Task: estimate the r²SCAN result for diffusion of Sn through the fcc Rh lattice (remark: this method missed its lab check).
Answer: substitutional Sn energy relative to the most stable Sn site there 0.00 eV and energy of the Sn–vacancy complex on Rh sites above the most stable Sn configuration there 1.50 eV